{"formula": "Al2Ga3P3Se3", "sg": "Pm", "xc": "hybrid DFT (HSE06)", "highest Γ-point phonon frequency of the simulation cell [cm^-1]": 449.8, "ΔH_mix relative to Ga5P3Se3 (Pmm2) and Al5P3Se3 (Pmm2) [meV/atom]": -3.502}
{"formula": "HgPb3S2Te2", "sg": "Cm", "xc": "DFT (PBEsol)", "highest Γ-point phonon frequency of the simulation cell [cm^-1]": 236.3}
{"formula": "SrCu2Te2 (strontium copper telluride)", "sg": "Fmmm", "xc": "DFT (PBEsol)", "highest Γ-point phonon frequency of the simulation cell [cm^-1]": 158.4}
{"formula": "LiScI4 (lithium scandium iodide)", "sg": "P2/m", "xc": "HSE06+D3", "highest Γ-point phonon frequency of the simulation cell [cm^-1]": 285.0}
{"formula": "CdAl4O7 (cadmium aluminum oxide)", "sg": "C2/c", "xc": "DFT (PBEsol)", "highest Γ-point phonon frequency of the simulation cell [cm^-1]": 899.0}
{"formula": "Sn2SiGe5", "sg": "Cm", "xc": "DFT (r2SCAN)", "highest Γ-point phonon frequency of the simulation cell [cm^-1]": 358.1, "ΔH_mix relative to SnSi3 (Imm2) and SnGe3 (Imm2) [meV/atom]": 6.489}
{"formula": "YGe2 (yttrium germanide)", "sg": "Fddd", "xc": "PET-OMAD-S (machine-learned potential)", "highest Γ-point phonon frequency of the simulation cell [cm^-1]": 233.6}
{"formula": "tungsten triselenide", "sg": "Pbcm", "xc": "PET-OMAD-S (machine-learned potential)", "highest Γ-point phonon frequency of the simulation cell [cm^-1]": 346.9}